DFT results

According to HSE06 on r2SCAN geometries, a Zn atom (bonded to 4 O; 3.56 Å from the defect) at interstitial H (charge +1; as a hydroxyl; nearest metals In at 2.6 Å, Zn at 2.6 Å, Ga at 2.7 Å, In at 2.8 Å and Zn at 2.8 Å) in amorphous InGaZnO4 of low density (5.24 g/cm³) (remark: such values missed their lab check; a learned potential made the glass) has a ⁶⁷Zn NMR quadrupolar coupling parameter C_Q of 27.1 MHz.